First-principles data

Ta2Nb5Co6 (#166) | r2SCAN | net spin moment: 0.00 μB per atom
CoGe2 (cobalt digermanide) (#64) | PBEsol | mean atomic volume: 14.0 Å³/atom
PrMoO4 (#15) | r²SCAN+U (remark: 4f moments left out) | net spin moment: 0.00 μB per atom
BaAl5 (#191) | r2SCAN | v_F (rms): 8.02 10⁵ m/s | plasma energy along the a direction: 5.23 eV | b-axis plasma frequency: 5.23 eV | plasma energy along the c direction: 6.77 eV